DFT results

* SnGe3Se2Te2 in C2/m: MACE-MPA-0 (machine-learned potential) V/N 26.0 A^3/atom
* SnSi3O8 in Immm: rigid-ion Morse (force field) V/N 9.3 A^3/atom
* ScGaN2 in P-3m1: PET-OMAD-S (machine-learned potential) V/N 10.3 A^3/atom
* Ga2PAs in Cm: GFN1-xTB (tight binding) V/N 23.2 A^3/atom